{"formula": "Ni4HfAs2", "sg": "P42/mnm", "case": "(211)-oriented surface", "xc": "DFT (r2SCAN)", "H adsorption energy (r2SCAN) [eV]": -0.85, "S adsorption energy (r2SCAN) [eV]": -2.39, "E_ads(H) − E_ads(S) (r2SCAN) [eV]": 1.54}
{"formula": "lithium titanosilicate", "sg": "P4/nmm", "case": "neutral O vacancy, O-rich conditions", "xc": "DFT (r2SCAN)", "defect formation energy [eV]": 6.27}
{"formula": "tin(II) oxide carbodiimide", "sg": "Pccn", "xc": "r2SCAN+rVV10", "ΔEf [eV per atom]": -0.44}
{"formula": "Ba24FeSn7O40", "sg": "C2", "xc": "DFT (r2SCAN)", "shear modulus G [GPa]": 29, "modulus of elasticity [GPa]": 73}
{"formula": "WTa6", "sg": "R-3", "xc": "DFT (PBEsol)", "ΔEf [eV per atom]": -0.02}
{"formula": "HfZrO", "sg": "P21/c", "case": "(010) surface", "xc": "DFT (r2SCAN)", "work function φ [eV]": 4.12}
{"formula": "ZnMg3Se4", "sg": "Pmn21", "xc": "r2SCAN+rVV10", "ΔEf [eV per atom]": -1.29}
{"formula": "spinel Sc2CdSe4", "case": "(311)-oriented surface", "xc": "DFT (r2SCAN)", "γ_surf [J m⁻²]": 0.61}
{"formula": "BiAgNa", "sg": "P-6m2", "xc": "DFT (r2SCAN)", "elongation of the Wulff polyhedron": 1, "flatness of the equilibrium crystal shape": 1.617, "Wulff-averaged surface energy [J m⁻²]": 0.40, "formation energy E_f of 5 nm NPs [eV per atom]": -0.135, "sphericity Ψ of the equilibrium particle shape": 0.90}
{"formula": "IrThH3", "sg": "P21/m", "xc": "DFT (r2SCAN)", "shear modulus G [GPa]": 47, "modulus of elasticity [GPa]": 125}
{"formula": "InAsS4", "sg": "I-4", "xc": "r2SCAN+rVV10", "remark": "with a line 74% as strong at 79 cm⁻¹", "dominant Raman peak position (shifts > 50 cm⁻¹) [cm⁻¹]": 272}
{"formula": "BiNaGeTe3", "sg": "P3m1", "xc": "r2SCAN+rVV10", "mean atomic volume [Å³/atom]": 30.4}